DFT results

clean GaN(11-20) surface, reaction Mg (adatom) + Ga (top layer) → Mg (top layer) + Ga (adatom) (an adatom's exchange into the top layer), 1.14 nm² cell
functional: r²SCAN+rVV10
zero-point correction to the activation barrier: -0.02 eV
zero-point correction to the reaction energy: 0.01 eV